Simulation summary

We ran r²SCAN on Sc on Hf's site near the interface of monoclinic HfO2(001) on amorphous SiO2 (1.1 Å from interface 2 on the m-HfO₂ side, 7-fold O-coordinated site) (remark: one site in one model; a metastable level in HSE06; the same calculation in HSE06 missed its lab check) and found that its Et − EV (0/-1, m-HfO₂) is 0.66 eV.